Calculated properties

transition-state theory on rev-vdW-DF2//r²SCAN+rVV10 predicts that the reaction [C4H9S]* + MoCl5 → Cl* + [C4H9S]MoCl4 at a full inhibitor layer of butanethiol (bound by BuSH → C4H9S* + ½ H2; 6.1 per nm²), less one molecule per cell, on bare W(110) (1.48 nm² cell, gas at 10 Pa) (remark: not checked against measurements; from a constrained structure, not a true saddle; the adsorbed precursor is ionized, so this holds only at about one per cell; the reference layer relaxed to a lower form; the top may be a constrained point on the way into the layer; with estimated vibrations) has a log10 of the rate constant of the reaction from the adsorbed state in s⁻¹ (400 °C) of 2.7.
transition-state theory on optB88-vdW//r²SCAN+rVV10 gives the reaction [C4H10Si]H* + Ru(EtCp)2 → [C4H10Si]Ru(EtCp)* + EtCpH (Ru(EtCp)2 = bis(ethylcyclopentadienyl)ruthenium) at a full inhibitor layer of butylsilane (bound by SiH3(nBu) → SiC4H11* + ½ H2; 6.1 per nm²), less one molecule per cell, on Cu(111) (clean surface) (at a gas pressure of 10 Pa, in a 1.48 nm² simulation cell) (remark: not checked against measurements; from a constrained structure, not a true saddle; its electronic state is in doubt; with estimated vibrations) a log10 of the rate constant of the reaction from the adsorbed state in s⁻¹ (250 °C) of -43.9.